boron nitride [No. 216], Mg(B)-Vac(N) pair, charge +1, spin 1/2, about C3v symmetry, nucleus: B with 3 N at 1.48 to 1.49 Å, with the most spin, mean of 3 alike by r²SCAN on HSE06 geometries (remark: in a test radical the isotropic part was over 25% off the all-electron value) -> ¹¹B isotropic HFCC 18.5 MHz, ¹¹B anisotropic hyperfine constant b (A∥ = a + 2b) 10.7 MHz
magnesia, B(Mg)-Sc(Mg) pair, charge +1, spin 1/2, about Cs symmetry, nucleus: B with 3 O at 1.53 to 1.54 Å and 3 Mg at 2.53 Å, part of the defect and with the most spin by PBEsol on HSE06 geometries -> ¹¹B isotropic HFCC 556 MHz, ¹¹B anisotropic hyperfine constant b (A∥ = a + 2b) 30.9 MHz, ¹¹B quadrupolar coupling constant C_Q -0.78 MHz, atomic spin population (Voronoi partitioning) 0.556 electrons